{"compound": "rhombohedral BaVF6", "space_group": "No. 166", "method": "r2SCAN+rVV10", "remark": "doubtful", "hole effective mass (harmonic mean over directions) [m_e]": 7.990}
{"compound": "orthorhombic Mg3InSc4Ni2", "space_group": "No. 38", "method": "MACE-MPA-0 (machine-learned potential)", "Debye temperature (elastic) [K]": 338.5}
{"compound": "tetragonal MgAg2SiS4", "space_group": "No. 111", "method": "DFT (PBEsol)", "remark": "without LO-TO splitting", "highest optical phonon frequency at Γ [cm⁻¹]": 488}
{"compound": "orthorhombic BaMgTe2", "space_group": "No. 63", "method": "hybrid DFT (HSE06)", "ΔE_f [eV atom⁻¹]": -1.49}